Calculated properties

compound & space group & theory & surface energy [J/m²] \\
\hline
Nd3Th4N7(02-21) & R3, no. 146 & PBEsol & 1.41 \\
WTcSiP(012) & Pmm2, no. 25 & r²SCAN & 2.27 \\